Crystal & Symmetry & System & Functional & Remark & Result \\
\hline
Pca2₁ Hf$_{0.5}$Zr$_{0.5}$O$_{2}$ with La on 9.38% and V on 9.38% of the cation sites & - & stress-free, one quasi-random Hf13Zr13La3V3O64 cell & PBEsol & not checked against measurements; the polar phase is strongly distorted; uncertain, as one strain is very soft & B$_{VRH}$ 116 GPa; shear modulus G (VRH) 50 GPa \\
gaseous SeMe(NiPr2)⁻ & - & doublet, in loosely held pieces, anion of: (diisopropylamido)(methyl)selenium & ωB97X-D3(BJ) & - & net atomic charge of selenium in the Hirshfeld scheme -0.62 e; Hirshfeld atomic spin population of selenium 0.00 \\
indium gallium oxide (amorphous, 1 In per 5 Ga) & - & O atom (neighbours Ga at 1.83 Å (which has 4 O), Ga at 1.92 Å (3 O), In at 2.14 Å (6 O); 3.02 Å from the defect) at an O vacancy holding one H (charge -1; as H on metal; the missing O was bonded to 1 In and 2 Ga; nearest metals Ga at 1.3 Å, Ga at 1.8 Å, In at 2.4 Å, Ga at 3.1 Å and Ga at 3.6 Å) & LAK ΔSCF on r²SCAN geometries & not checked against measurements; a learned potential made the glass; the structure isn't a minimum in HSE06; it may ionize in a larger cell; metals trap two of the electrons, and in HSE06 such forms are almost never as stable as charge +1; without the cell's charged background, about 0.2 eV higher per unit of positive charge & O 1s binding energy relative to the average for oxygen in the defect-free film -1.09 eV \\
aminated monoclinic HfO$_{2}$(001) with surface densities of 3.8 bridging NH$_{2}$/nm² and 3.8 bridging OH/nm² & - & band of the antisymmetric Hf-O stretch of OH bonded to two Hf (mixed with the antisymmetric Hf-N stretch of NH bonded to three Hf; one mode per cell) at the reacting site after the step N-H* + HfCl4 → N-HfCl3* + HCl, 1.1 nm² cell & r²SCAN+rVV10 & the product may have lower forms & mean internuclear distance r of the bonds taking part in the stretch 2.072 Å; longitudinal Cartesian force constant between the bonded atoms 8.3 eV/Å² \\
zinc telluride & - & germanium replacing zinc, neutral, 1e20 defects/cm³ & PBEsol (partly with r²SCAN force constants) + T-matrix and Boltzmann transport & the same calculation in r2SCAN missed its lab check; from a small supercell, whose images affect the defect strongly & average inverse relaxation time for phonon-defect scattering at 0.5 THz 2.0 ns⁻¹; average inverse relaxation time for phonon-defect scattering at 1 THz 150 ns⁻¹; average inverse relaxation time for phonon-defect scattering at 1.5 THz 52 ns⁻¹; average inverse relaxation time for phonon-defect scattering at 2 THz 38 ns⁻¹ \\
gallium mononitride & - & aluminum replacing gallium neighboring a vacant gallium site, charge -1, C1 symmetry, local vibrational mode: the highest of 5, mainly a stretch of N-Al & HSE06 at r²SCAN's lattice & - & harm. freq. 836 cm⁻¹ \\
P42/nmc tetragonal ZrO$_{2}$, Sc on 12.5% of cation sites, compensating O vacancies on 3.12% of O sites & - & clamped to the polar phase's (111) plane at -2% biaxial strain, in its own lowest orientation, one quasi-random Zr28Sc4O62 cell & r²SCAN & the same calculation in r2SCAN+rVV10 missed its lab check & average clamped static dielectric constant 36.8; static κ normal to the film at fixed strain, fourfold axis about 55° off the film normal 38.6; smallest principal component of the clamped static dielectric tensor 20.3; intermediate principal value of the clamped static dielectric tensor 43.2; ε$_{max}$^S (static, largest principal value) 46.9 \\
reaction Si2H6* → 2 SiH3* on Ni/Si-terminated NiSi(010) (axes b < a < c) & - & - & optB88-vdW//rev-vdW-DF2 & the same calculation in rev-vdW-DF2 missed its lab check; an adsorbate has partly split & activation barrier relative to the adsorbed reactant 0.41 eV \\
Mg migration along the Σ5 (210)[001] symmetric tilt grain boundary in fcc Ir & - & - & RPBE & the same calculation in r2SCAN missed its lab check & energy of Mg in the substitutional position above its ground-state configuration there 0.00 eV; energy of the Mg–vacancy complex on Ir sites above the most stable Mg configuration there 0.70 eV; energy of interstitial or interstitialcy Mg above the most favourable Mg configuration there 1.59 eV \\
4H-carborundum & - & boron replacing carbon neighboring chlorine replacing carbon, 4H polytype, charge +1, spin 1/2, on the hexagonal site of C and the quasi-cubic site of C, about Cs symmetry, nucleus: Si with 4 C at 1.88 to 1.91 Å and 1 Si at 2.62 Å, 2.62 Å from the atom with the most spin, mean of 2 alike & PBEsol on HSE06 geometries & - & Voronoi spin population of the atom 0.049 electrons \\
wurtzite Al$_{0.67}$Sc$_{0.33}$N(0001) thin-film capacitor with its top and bottom Mo(110) electrodes shorted together & - & 8 cation planes thick, ordered alloy with zigzag chains of the rarer cation, bcc Mo strained to fit the film, abrupt single-domain model, with 1/3 N removed and 1/3 O added for each outermost cation at its top interface & RPBE on r²SCAN+rVV10 geometries & not checked against measurements & ferroelectric modulation of the two-interface mean electron barrier (P↑ minus P↓) -0.29 eV; up-polarity energy with respect to down polarity -0.19 J m⁻² \\
one N atom replacing one O atom in a-InGaZnO$_{4}$ & - & at an O site originally bonded to Ga at 1.92 Å, Zn at 2.00 Å, Ga at 2.11 Å, In at 2.25 Å, Fermi level at the conduction band minimum, against ½N2 and ½O2 & r²SCAN & a learned potential made the glass; not checked against measurements, and a related check on crystals missed; one site in one model; includes a lasting rearrangement of the glass & E$_{form}$, charge state -1 3.91 eV \\
Au4 cluster adsorbed on clean RuAl(110) & - & lowest heaped or upright form & PBEsol & - & minimum Au–Au distance within the cluster 2.67 Å; d$_{min}$(Al_surf) 2.51 Å; Σq_Bader over the cluster atoms -1.45 e; Hirshfeld-partitioned net spin moment on the supported cluster 0.0 μ_B; adhesion energy relative to the free cluster frozen in its supported geometry (positive = bound) 8.66 eV \\
aluminium nitride & - & yttrium replacing aluminum neighboring zirconium replacing aluminum, charge 0, spin 1/2, about Cs symmetry, nucleus: Al with 4 N at 1.87 to 1.93 Å, 3.0 Å from the atom with the most spin & HSE06 & the isotropic part lacks core polarization & isotropic ²⁷Al HFCC 28.8 MHz; ²⁷Al dipolar hyperfine coupling b (A$_{∥}$ = a$_{iso}$ + 2b) 0.90 MHz \\
GaSb & F-43m & C on Sb's site at the Ga core of the 30° Shockley partial, Burgers vector 1/6⟨112⟩, line along ⟨110⟩, glide plane (111), core structure: glide set, with its core atoms paired along the line, one defect per 17.3 Å of line & dielectric-dependent r²SCAN hybrid on r²SCAN geometries & the same calculation in r2SCAN missed its lab check in Si; includes the potential of a charged line, which depends on the cell; an electronic state is unsure & dislocation binding energy of the defect with charge -1, positive if attractive 0.30 eV \\
baddeleyite (zirconium(IV) oxide) & - & silver replacing zirconium, charge -2, spin 1/2, about C1 symmetry, nucleus: O with 3 Zr at 2.15 to 2.23 Å and 1 Ag at 2.21 Å, 2.21 Å from the atom with the most spin & r²SCAN on HSE06 geometries & - & ¹⁷O nuclear quadrupole coupling e²Qq/h -2.05 MHz; Voronoi spin population of the atom 0.126 electrons \\
amorphous In-Ga-Zn oxide (In:Ga:Zn = 3:2:1) & - & Ga atom (neighbours O at 1.83, 1.91, 1.94 and 2.23 Å; H at 1.63 Å; nearest metal In at 2.84 Å; 1.63 Å from the defect) at an O vacancy holding one H (charge -1; as H on metal; the missing O was bonded to 2 In, 1 Ga and 1 Zn; nearest metals Ga at 1.9 Å, Zn at 2.1 Å, In at 2.2 Å, In at 2.4 Å and In at 3.6 Å) & LAK on r²SCAN geometries & such values missed their lab check; a learned potential made the glass; it may ionize in a larger cell; metals trap two of the electrons, and in HSE06 such forms are almost never as stable as charge +1 & ⁷¹Ga quadrupole coupling C_Q (eQV_zz/h) -24.4 MHz; asymmetry parameter of the nuclear quadrupole interaction 0.61 \\
gaseous Sc(NEtMe)2(OH) & - & name: bis(ethylmethylamido)(hydroxo)scandium & binary-encounter-Bethe (BEB) theory on G0W0 levels//ωB97X-D3(BJ) & not checked against measurements & maximum total ionisation cross section by electron impact 29.9 Å²; energy of the electron-impact ionisation cross-section maximum 74 eV \\
α-cristobalite SiO2(101) with 4.9 single silanols per nm² & - & Mn atom (in HMnO; bonded to O, and to 2 O of the surface) of the adsorbed product of the step O-Mn(EtCp)* + H2O → O-Mn(OH)* + EtCpH (earlier: Mn(EtCp)2 binds at O-H and loses EtCp as EtCpH), coverage 0.61 per nm² & r²SCAN ΔSCF on r²SCAN+rVV10 geometries & not checked against measurements; the product may have lower forms; about the mean of a spin-split line; less sure for a transition metal in a compound & initial-state part of the Mn 2p3/2 shift (relative to Mn bonded to 8 C in gaseous Mn(MeCp)(CO)3) 0.00 eV \\
Si$_{40}$O$_{70}$ model of amorphous SiOₓ with x = 1.75 & - & one N2 molecule, at one cell's bottleneck, in a ring of 8 Si and 8 O atoms, centred 2.34 Å from the nearest atom of the undisturbed glass, closest contact N to O 2.64 Å & r²SCAN on r²SCAN+rVV10 geometries & not checked against measurements; the glass is a bond-switching model & overall permeation barrier along the optimal minimum-energy path (MEP) through the glass, referenced to the isolated gas species 0.53 eV; diffusion barrier (highest point on the lowest-barrier path through the glass, relative to the lowest-energy site) 0.63 eV \\
the reaction AlH(Me-amd)* → AlH* + Me-amd* on Al/Cu-terminated η2-CuAl(001) (axes b < c < a) & - & Me-amd: N,N'-dimethylacetamidinate & harmonic transition-state theory on optB88-vdW//rev-vdW-DF2 & the same calculation in rev-vdW-DF2 missed its lab check on barriers & 200 °C forward rate constant, log10(k/s⁻¹) 4.5; 300 °C forward rate constant, log10(k/s⁻¹) 6.2; 400 °C forward rate constant, log10(k/s⁻¹) 7.3; lg(k$_{rev}$/s⁻¹) at 300 °C, site-normalised, unit coverages 6.5 \\
amorphous In-Ga-Zn-O (In:Ga:Zn = 1:4:1) & - & Zn atom (neighbours O at 1.89, 1.89, 1.97 and 2.09 Å; nearest metal Zn at 2.74 Å), defect-free, quenched sample 8 & r²SCAN & not checked against measurements; a learned potential made the glass & initial-state zinc 1s core-electron binding energy minus its mean value in the film without defects -0.23 eV \\
decomposition of adsorbed SiH$_{2}$I to adsorbed SiH$_{2}$ and adsorbed I on silicon-terminated HfSi(210) (indexed with b < c < a) & - & - & RPBE//rev-vdW-DF2 & - & activation barrier relative to the adsorbed reactant 0.00 eV \\
tungsten monocarbide & P$\bar{6}$m2 & bound Br–vacancy pair, with the vacancy on the C site,, Br next to 6 W and 8 C, including the vacancy's formation, Br taken from HBr with release of H2, removed C referred to the pure element & r²SCAN+rVV10 on rescaled r²SCAN geometries & not checked against measurements & solution energy E$_{sol}$ excluding zero-point energy 6.16 eV; solution energy with zero-point vibrational energy (ZPVE) evaluated at the r2SCAN level 6.19 eV \\
Ru/o-HfO$_{2}$/Ru stack in short circuit ((111)-oriented Pca2_1 film, (0001)-oriented metal) & - & 6 cation planes thick, hcp Ru strained to fit the film, abrupt single-domain model, polarization counted from cubic fluorite, with 1/2 H added for each outermost cation at its top interface, polarized away from the top interface & TASK on r²SCAN+rVV10 geometries & not checked against measurements & electric field in the film perpendicular to the interfaces (positive in the polarisation direction) 0.2 MV/cm \\
Si-doped wurtzite Al$_{0.75}$Sc$_{0.25}$N with Si on 6.25% of cation sites and charge-compensating vacancies on 2.08% of cation sites & - & (0001) film at -3% biaxial strain, one quasi-random Al32Sc12Si3N48 cell, uniform polarization reversal through the layered hexagonal structure & PBEsol & not checked against measurements & transition-state energy for polarization switching, relative to the initial polar state 452.0 meV per formula unit; energy of the polarization-reversed state with respect to the starting state, for a fixed dopant arrangement -2.8 meV per formula unit; ferroelectric polarization P$_{s}$ along c, half of the total reversal 2P_s 132.1 μC/cm² \\
vanadium(IV) carbide & Fm$\bar{3}$m & in tension along [100], other stresses relaxed & r²SCAN & - & ε$_{trans}$ (⊥ load, ⊥ [010]) at ε$_{axial}$ = +1% -0.2 %; ε$_{trans}$ (⊥ load, ⊥ [010]) at ε$_{axial}$ = +2.5% -0.4 % \\
SrO-terminated (001) surface of tetragonal SrTiO$_{3}$, bare before adsorbing 0.8 HCl per nm² & - & reaction HCl(g) → HCl(surface, split or whole), 1.21 nm² cell & rev-vdW-DF2//r²SCAN+rVV10 & not checked against measurements & ΔE$_{r}$ averaged over coverage from 0 to this value -2.48 eV \\
InN (P63mc) with C on 6.25% of the In sites (2.0×10²¹ cm⁻³) & - & periodic array of neutral dopants, at the undoped r2SCAN lattice, site symmetry m, no spin-orbit coupling & HSE06 on r²SCAN geometries & not checked against measurements; the host is distorted throughout the cell; its carriers are neither clearly free nor bound & energy shift upon doping of the lowest component of the split valence band maximum -0.114 eV; spectral weight in the lowest-energy level arising from valence band edge splitting 15 %; valence band edge shift due to doping (second split component from the bottom) 0.011 eV; spectral weight of the second-lowest VBM-derived level 43 % \\
bilayer of GaSe-type GaInS2 (S-In-Ga-S from the bottom) on ZrS2 in AbC CaaC stacking & - & sites lettered from the bottom, anions in capitals, strained to a common lattice & optB86b-vdW & not checked against measurements & energy relative to AbC AbbA stacking 72.98 meV per unit cell; interlayer spacing d (between the facing atomic planes) 3.525 Å; electrostatic potential difference (vacuum above minus vacuum below) 464.5 mV \\
amorphous Ga-Zn oxide (Ga:Zn = 2:1) & - & O atom (of a hydroxyl; neighbours Ga at 1.84 Å (which has 4 O), Ga at 1.92 Å (5 O); H at 0.993 Å; 0.99 Å from the defect) at interstitial H (charge +1; as a hydroxyl; nearest metals Ga at 2.3 Å, Ga at 2.4 Å, Ga at 2.6 Å, Ga at 3.3 Å and Ga at 3.3 Å), 1 eV broadening, energy scale calibrated to ZnO's measured peak & r²SCAN with a full core hole & such values missed their lab check; a learned potential made the glass & photon energy at which the O K-edge absorption cross section first reaches 0.25 Mb 534.18 eV; normalized first moment of the O K-edge XAS spectrum over 528–548 eV 539.99 eV; photon energy of the 1st of 2 absorption maxima at the oxygen K edge 536.4 eV; hν at the 2nd of 2 O K-edge absorption maxima 540.3 eV \\
indium monophosphide & F$\bar{4}$3m & P-core undissociated 60° dislocation with Mn on the In site,, Burgers vector 1/2⟨110⟩, line along ⟨110⟩, glide plane (111), core structure: glide set, with a 5/7 ring and a single period, one defect per 16.7 Å of line & HSE06 on r²SCAN geometries & the same calculation in r2SCAN missed its lab check in Si; the core shifts or is rebuilt, so it depends on the defects' spacing; includes the potential of a charged line, which depends on the cell & binding energy of the defect to the dislocation, positive for attraction, Fermi level 63% of the way from VBM to CBM, charge state +2 at the core vs -1 in the bulk 0.28 eV; dislocation binding energy of the defect with charge -1, positive if attractive 0.13 eV \\